Calculated properties

Within HSE06 ΔSCF on r²SCAN+rVV10 geometries, a surface In atom (bonded to 5 O; 1.5 Å below the adsorbate-free surface's top heavy atom) beside reacted Hf(NEtMe)4 (turned into C12H33HfN4 (with H from the slab, on O)) on hydroxylated bixbyite In2O3(111), with 3.4 bridging OH per nm² (coverage 0.56 per nm²) (remark: its lab check passed, but had no case like this; other products may be lower; less sure, as electrons probably drifted into a level that the hole pulls down) is found to have a ΔE<sub>B</sub>(In 3d5/2) relative to the substrate line of 0.50 eV.